DFT results

Compound, Symmetry, Case, Functional, Remark, Result
thortveitite-type scandium pyrogermanate, -, "Cu-for-Ge substitution (Cu_Ge), with 16.7% copper", PBEsol+DMFT, -, largest lasting moment of a d shell in the paramagnet 0.344 μB; largest instantaneous moment of a d shell 0.957 μB
TaNbO5, C2/m, "W substituting for Nb, 1 in 4", r2SCAN+rVV10, -, theoretical widest gap near the Fermi level 2.176 eV; theoretical gap between filled and empty levels 0.000 eV
B₅N₄As, #44, "Al-for-B substitution (Al_B) (next to 3 N), 1 out of 25", DFT-PBEsol, -, density of states within about 0.4 eV of the Fermi level 0.032 states/eV per atom
Ti3MoCu2, P4/mmm, -, SevenNet-0 (machine-learned potential), -, lowest optical phonon at the zone centre (negative if imaginary) 54.17 cm⁻¹
BaLaSb, I4/mmm, -, WC, -, density of states within about 0.4 eV of the Fermi level 1.144 states/eV per atom
InGa₇Se₄S₄, #6, "neutral S-site vacancy (V_S) (site 2 of 4), relative to the pure elements, supercell of 32 atoms", optB88-vdW, doubtful: it includes the strain energy of another functional's geometry, formation energy 3.05 eV
Li₅AgO₄, #12, -, DFT-PBEsol, -, electron effective mass 0.96 electron masses
Li₂PbMnCl₆, #148, -, HISS, -, magnetic moment 0.50 μB per atom
MgHf2Pd9, P4/mmm, "neutral Pd vacancy (site 2 of 4), 24-atom cell, from the pure elements", DFT-PBEsol, -, formation energy 2.21 eV
ZrTiAg(100), #107, 9.3 Å thin film, DFT-PBEsol, -, density of states within about 0.2 eV of the Fermi level 1.211 states/eV per atom
Zn₂ZrF₈(001), #12, 12.8 Å thin film, optB86b-vdW, doubtful: it includes the strain energy of another functional's geometry, surface energy 0.26 J/m²
VMnRuZn, #216, "Ni-for-Ru substitution (Ni_Ru), 1 out of 8", DFT-PBEsol, doubtful, substitution energy -0.01 eV
Zr₂CoNiBi₂, #115, -, MACE-MPA-0 (machine-learned potential), -, shear modulus (Hill average) 62.62 GPa; Young's modulus (Hill average) 162.3 GPa; energy of mixing from ZrNiBi and ZrCoBi in the F-43m structure -4.802 meV/atom; Poisson's ratio (Hill average) 0.295; longitudinal speed of sound in a polycrystal 4.688 km/s; transverse speed of sound in a polycrystal 2.526 km/s
Sc₂Se, -, "film, in (100) orientation,, thickness ~7 Å, Lu replacing the outermost Sc atoms", DFT-PBEsol, -, mean distance to the nearest neighbour 2.704 Å; height between the outermost atoms 6.233 Å; distance from a replaced site to the nearest atom of the rest of the film 2.794 Å
MgSc₂In, #225, "Zn-for-Mg substitution (Zn_Mg), 1 out of 8", SG4, -, density of states within about 0.4 eV of the Fermi level 0.788 states/eV per atom
Rb₂CuVS₄(010), #70, 16.6 Å thin film, DFT-PBEsol, -, ionization energy 4.36 eV